DFT results

[PET-OMat-S (machine-learned potential)] HfRuRhGa [F-43m]: volume = 15.4 Å³ per atom
[HISS+SOC] CsBrF6 [R-3m], +2.25% biaxial strain in the (11-20) plane, other dimensions held: calculated smallest direct gap = 5.827 eV, energy relative to the unstrained cell = 1.159 meV/atom, mean in-plane stress, positive in tension = 0.383 GPa